Computed values

compound & symmetry & case & method & remark & result & experimental value \\
\hline
L12 FePd3 & Pm-3m & - & PET-OMat-S (machine-learned potential) & - & volume per atom 14.7 A^3/atom & - \\
ordered Mg$_{0.5}$Zn$_{0.5}$O & P$\bar{4}$m2 & -1.6% equibiaxial strain in (110) & PBE & - & directional harmonic mean hole mass ⟨1/m$_{h}$*⟩⁻¹ 0.798 mₑ; energy relative to the unstrained structure 2.340 meV atom⁻¹; average in-plane stress (tensile positive) -1.856 GPa & - \\
manganese(II) selenide (MnSe) & R$\bar{3}$m & external pressure of 2 GPa & PBE & - & (V − V$_{0}$)/V$_{0}$ -2.782 % & - \\
ordered Na$_{2}$S$_{0.5}$Se$_{0.5}$ & P4/mmm & +2% equibiaxial strain in (001) & PBEsol & without LO-TO splitting & highest Γ-point phonon frequency 236 cm⁻¹ & - \\
gallium(III) nitride (GaN) & P6$_{3}$/mmc & external pressure of 3 GPa & LDA & - & computed direct band gap 1.774 eV & GaN (P63mc) at ambient pressure: band gap = 3.4 eV (bulk) \\
Co2Ni3Si10 & R-3m & -1.6% biaxial strain in the (0001) plane & GFN1-xTB (tight binding) & doubtful: it relaxed to a cell whose proportions differ from the given one's by over 8% & volume per atom 15.3 A^3/atom & - \\
InCu$_{7}$O$_{4}$ & P2/m & under uniaxial strain of +2% in the [001] direction & PBEsol & - & volume per atom 13.8 A^3/atom & - \\
BVO (BiVO$_{4}$) & P4/nbm & +2.4% [100] uniaxial strain, lateral dimensions fixed & r2SCAN & - & computed bandgap 1.76 eV & - \\